## tetragonal VTl2SCl5 in I4mm, same cell size and shape as Tl2TaSCl5
PBEsol results
electron effective mass: 1.64 m_0

## triclinic C26H17F2NO4 in P-1, at 4 GPa
HISS results
theoretical Eg: 3.81 eV